Computed values

Within r2SCAN+rVV10, NaMgBi₂ intermetallic [I4/mmm, #139] is found to have a V/N of 30.0 Å^3/atom.
Ni₂FeSbO₆ [R3, #146] was studied in r2SCAN+U, where its bulk elastic modulus equals 199 GPa.